Calculated properties

DFT (r2SCAN) gives Ta5Al2Sn in Fmmm an ω_p of 2.88 eV, an rms Fermi velocity ⟨v_F²⟩^(1/2) of 2.92 ×10⁵ m/s, an interconnect figure of merit ρλ of 18.6 ×10⁻¹⁶ Ω m², a minimum unscreened plasma frequency of 2.47 eV, a Drude plasma energy (maximum over directions) of 3.48 eV and a best-axis ρλ of 14.6 ×10⁻¹⁶ Ω m². DFT (r2SCAN) predicts that EuZn2Sn2 in P4/nmm has a volume scaling exponent of the magnetic moment of 0.01 and a bulk modulus under hydrostatic loading of 55.5 GPa. DFT (r2SCAN) gives Ba2CuAgAu6 in C2/m an absorption cross section per unit volume of a small sphere in water from 400 to 700 nm of 24 μm²/μm³ and an absorption cross section per unit volume of a small sphere in water from 700 to 1350 nm of 6.8 μm²/μm³. DFT (r2SCAN) predicts that Ti8PdZn3 in P4/mmm has a heat of formation of -0.25 eV atom⁻¹.